{"formula": "CaAg2GeSi", "sg": "I4mm", "case": "(100) surface, 6.4 Å film", "xc": "HSE", "remark": "doubtful: it includes the strain energy of another functional's geometry", "E_surf [J/m²]": 1.02}
{"formula": "Cs₂CuAuCl₂Br₄", "sg": "#139", "case": "(100) surface plane, t_film = 14.9 Å", "xc": "HSEsol", "ionization energy [eV]": 6.59}
{"formula": "ScHfCu", "sg": "#107", "xc": "GGA-PBEsol", "remark": "without LO-TO splitting", "top zone-centre optical mode [cm^-1]": 196}
{"formula": "Ag₈As", "sg": "#139", "case": "substitutional Zn on the Ag site (Zn_Ag) (next to 11 Ag and 1 As), 1/24 substitution", "xc": "r²SCAN", "cell parameter a [Å]": 8.718, "length of lattice vector c [Å]": 4.110, "avg. dopant–NN distance (12 neighbors) [Å]": 2.877, "change in cell volume per atom [%]": -0.652}
{"formula": "Sc₂CuGa₂", "sg": "#127", "case": "neutral Cu monovacancy (V_Cu), relative to the pure elements, supercell of 30 atoms", "xc": "BEEF-vdW", "remark": "doubtful: it includes the strain energy of another functional's geometry", "E_form [eV]": 1.44}
{"formula": "GdCuCd", "sg": "P-62m", "case": "(10-10) surface, 12.8 Å film", "xc": "HSE03", "electronic density of states near the Fermi level (within about 0.2 eV) [states/eV per atom]": 0.702, "electron spin polarization in an energy window around E_F [%]": 28.99, "maximum site-projected spin moment [Bohr magnetons]": 7.417}
{"formula": "Sc₂IrAg", "sg": "#225", "xc": "TASK", "electronic density of states near the Fermi level (within about 0.2 eV) [states/eV per atom]": 0.502, "⟨v_F⟩ [10⁵ m/s]": 5.617}
{"formula": "BaAsF", "sg": "#63", "case": "(110) surface plane, t_film = 8.5 Å", "xc": "optB88-vdW", "WF [eV]": 2.28}
{"formula": "Al3GaGe2O10", "sg": "Pnn2", "xc": "r²SCAN", "calculated density [g/cm³]": 4.096, "mean distance to the closest neighbouring atom [Å]": 1.787, "cell parameter a [Å]": 7.960, "length of lattice vector b [Å]": 8.096, "length of lattice vector c [Å]": 5.736, "average distance from Ga to its 5 nearest neighbors [Å]": 1.979}
{"formula": "RbLiHgF₆", "sg": "#149", "case": "(11-20) surface plane, t_film = 8.1 Å", "xc": "GGA-PBEsol", "remark": "doubtful: the smearing may have much effect on the result", "ionization energy [eV]": 7.62}
{"formula": "K2BaCuN6O12", "sg": "Fmmm", "case": "neutral O vacancy (site 3 of 3), 44-atom cell", "xc": "GGA-PBEsol", "electronic density of states near the Fermi level (within about 0.4 eV) [states/eV per atom]": 0.099, "total magnetization of the cell [Bohr magnetons]": 0.000, "maximum site-projected spin moment [Bohr magnetons]": 0.417}
{"formula": "L12 PdCu₃", "sg": "#221", "case": "substitutional Au on the Pd site (Au_Pd), 1/8 substitution", "xc": "HSE", "ΔE_sub [eV]": 0.19}
{"formula": "Y2Si2O7", "sg": "P21/m", "xc": "DSH", "calculated maximum bandgap in the neighbourhood of the Fermi energy [eV]": 8.993, "calculated E_LUMO − E_HOMO [eV]": 8.993}
{"formula": "lutetium(III) fluoride", "sg": "#221", "case": "neutral F monovacancy (V_F), 32-atom simulation cell", "xc": "HSE", "remark": "doubtful: the result may have an error that comes from the set-up or the analysis", "maximum site-projected spin moment [Bohr magnetons]": 0.043}
{"formula": "H₆AsNO₄", "sg": "#122", "case": "substitutional Sn on the As site (Sn_As), 1/4 substitution", "xc": "AM05", "remark": "doubtful: it includes the strain energy of another functional's geometry", "ΔE_sub [eV]": 2.30}
{"formula": "fcc iridium", "case": "Ta substitutional (Ta_Ir), 1/27 substitution", "xc": "HSE03", "electronic density of states near the Fermi level (within about 0.4 eV) [states/eV per atom]": 0.673}
{"formula": "BaSrLa2F10", "sg": "I4/mmm", "xc": "HSE", "remark": "doubtful: the cell and its end members may not have kept one structure", "mixing energy relative to BaLaF₅ and SrLaF₅ in the P4/mmm structure [meV atom⁻¹]": 3.209}
{"formula": "stannite-type Cu₂HgSnS₄", "case": "substitutional Al on the Cu site (Al_Cu), 1/8 substitution", "xc": "GGA-PBEsol", "ΔE_sub [eV]": -0.22}
{"formula": "Ti5NbCo6", "sg": "C2/m", "case": "Fe substituting for Co (next to 5 Co, 2 Nb and 6 Ti), 1 in 12", "xc": "r²SCAN", "electronic density of states near the Fermi level (within about 0.4 eV) [states/eV per atom]": 0.839}
{"formula": "YPdAs₂", "sg": "#129", "xc": "r2SCAN+D3(BJ)", "volume per atom [A^3/atom]": 19.2}
{"formula": "In₂SeS", "sg": "#44", "case": "neutral In monovacancy (V_In) (site 1 of 4), 32-atom simulation cell", "xc": "HSE06+D3(BJ)", "calculated maximum bandgap in the neighbourhood of the Fermi energy [eV]": 1.481, "calculated E_LUMO − E_HOMO [eV]": 0.000}
{"formula": "Zr5C3N2", "sg": "R-3m", "case": "neutral Zr vacancy (site 2 of 3), 40-atom cell", "xc": "HSE", "electronic density of states near the Fermi level (within about 0.4 eV) [states/eV per atom]": 0.130}
{"formula": "BaPbTiSnO₆", "sg": "#47", "xc": "SevenNet-l3i5+D3(BJ) (machine-learned potential)", "Voigt–Reuss–Hill shear modulus [GPa]": 87.27, "Young's modulus E in the Hill approximation [GPa]": 221.4, "ω_max(Γ) of the simulation cell [cm^-1]": 733.9, "Poisson's ratio (Voigt–Reuss–Hill average)": 0.268, "speed of sound (longitudinal, polycrystalline) [km s⁻¹]": 6.043, "aggregate shear-wave velocity V_S [km s⁻¹]": 3.400}
{"formula": "Sr₂Cu₃Al₆", "case": "thin (10-10)-oriented layer, ~13 Å thick, indexed on the ordered crystal's axes, outermost Cu replaced by Au", "xc": "GGA-PBEsol", "mean distance to the closest neighbouring atom [Å]": 2.600, "distance between the outermost atomic planes [Å]": 11.46, "separation between a replacement atom and the closest atom in the rest of the thin film [Å]": 2.450}
{"formula": "Bi₃InSe₆", "sg": "#8", "case": "substitutional Ti on the Bi site (Ti_Bi) (site 2 of 3), 1/9 substitution", "xc": "r2SCAN0", "calculated E_LUMO − E_HOMO [eV]": 1.799, "total magnetization of the cell [Bohr magnetons]": 1, "maximum site-projected spin moment [Bohr magnetons]": 0.944}
{"formula": "YSc₂GaN", "sg": "#123", "case": "neutral Y-on-Sc antisite defect (Y_Sc), 30-atom simulation cell", "xc": "HSE", "electronic density of states near the Fermi level (within about 0.4 eV) [states/eV per atom]": 0.380}
{"formula": "K₄PdAs₂", "sg": "#166", "xc": "r²SCAN", "calculated electronic band gap [eV]": 0.00}
{"formula": "SrVNiAs₂", "sg": "#119", "case": "substitutional Zn on the Ni site (Zn_Ni), 1/5 substitution", "xc": "GGA-PBEsol", "ΔE_sub [eV]": 0.84}
{"formula": "zirconium pyrovanadate", "sg": "#205", "case": "substitutional Ga on the Zr site (Ga_Zr), 1/4 substitution", "xc": "N12-SX", "remark": "doubtful: the k-mesh, or the interpolation on it, may be too coarse", "calculated maximum bandgap in the neighbourhood of the Fermi energy [eV]": 3.452, "experiment": "undoped ZrV2O7 (Pa-3): optical gap 2.05 eV (ceramic, 298 K, UV-vis absorption)"}
{"formula": "Hf₂SSe₃", "sg": "#11", "xc": "MACE-MPA-0+D3(BJ) (machine-learned potential)", "volume per atom [A^3/atom]": 23.3}
{"formula": "WCr₃Al₂C₂", "sg": "#156", "case": "(11-20) surface plane, t_film = 5.7 Å", "xc": "PET-OMat-S (machine-learned potential)", "E_surf [J/m²]": 2.54}
{"formula": "TiFeCuAl", "sg": "#216", "xc": "TM", "calculated electronic band gap [eV]": 0.00}